First-principles data

We ran rev-vdW-DF2 on Co(CH₂CHCH₂)(CO)₃ adsorbed on I-precovered (6.1 nm⁻²) Si-terminated CoSi₂(111) (1.49 nm² cell) (remark: the search may have missed a lower arrangement of the layer) and found that its longest Co-C bond length within the adsorbate is 2.12 Å, its longest C-C bond length within the adsorbate is 1.42 Å and its longest C-O bond length within the adsorbate is 1.16 Å.